Simulation summary

PBEsol on r²SCAN+rVV10 geometries run on free-standing (001) slab of monoclinic (P21/c) HfO2 with 6 cation layers, 2×1 cell, bare, doped with 2 Y for Hf and 1 O vacancy per 53 Å² cell, dopants in the second cation layer (remark: the same calculation in r2SCAN+rVV10 missed its lab check; includes a move of the O vacancy to the surface; the doped film is only metastable with the dopants in the middle) finished: E_seg (vs. film center, negative = favorable) = -0.464 eV per Y